DFT results

* BH2Cl* → BH2* + Cl* on Rh(211): rev-vdW-DF2 length of the breaking B-Cl bond in the transition state 2.43 Å, TS imaginary mode frequency with a frozen slab (absolute value) 139 cm-1, net adsorbate charge at the transition state from Bader analysis -0.26 e, zero-point energy correction to the forward activation energy -0.02 eV